Calculated properties

Q: What does PBEsol give for hexagonal CaTl2Bi2 (space group P6_3/mmc, #194)?
A: The a-axis lattice constant is 4.716 Å, the unit-cell parameter c is 18.41 Å, the D_calc is 8.116 g cm⁻³, the average distance from each atom to its closest neighbor is 3.046 Å and the minimum nearest-neighbour distance for Bi is 3.043 Å.

Q: What does PBEsol give for LaY5Sc2O12 (space group P1)?
A: The theoretical min. direct gap is 4.416 eV.